crystal; symmetry; functional; elastic Debye temperature [K]
Fr2CuAgS3O; Cm; DFT (PBEsol); 95.58
Zr2InC; R-3m; DFT (PBEsol); 425.1
TiPdS2; R-3m; DFT (PBEsol); 325.9
La2SSeH2; P-3m1; DFT (PBEsol); 381.9
Sr3GeO; Imma; DFT (PBEsol); 259.3
IrPd; P4/mmm; DFT (PBEsol); 378.1
Al2SiSe; I-42d; DFT (PBEsol); 383.6
Tl6MoO12; R-3; DFT (PBEsol); 274.5